I adsorbed on clean Si(100)-p(2×2) with tilted dimers, 10.2 atoms/nm², 1.18 nm² cell
functional: r²SCAN+rVV10
remark: a rebuilt layer, which a real surface needn't reach; from a provisional projection
average I–Si ICOHP of added I bonded to 1 Si: -5.26 eV
mean ICOBI per I–Si bond, added I with 1 Si neighbors: 0.92